Simulation summary

| Crystal | Case | Functional | Remark | Coadsorption energy of the two molecules prior to reaction (negative when bound) [eV] | Reaction energy ΔE, separated reactants → separated products [eV] | Reaction energy at the most stable site found, from separated reactants to separated products [eV] | pre-desorption reaction energy, from separated reactants to adsorbed products [eV] | Total desorption energy for the two gaseous byproducts [eV] |
|---|---|---|---|---|---|---|---|---|
| α-cristobalite SiO2(101) surface with a single-silanol density of 4.9 nm⁻² | reaction O-H* + SiMe3(NMe2) + NH3 → O-SiMe3* + HNMe2 + NH3 (first ligand exchange), 1.63 nm² slab cell | ωB97M-V//r2SCAN+rVV10 | not checked against measurements | -1.54 | -0.92 | -1.03 | -2.11 | 1.19 |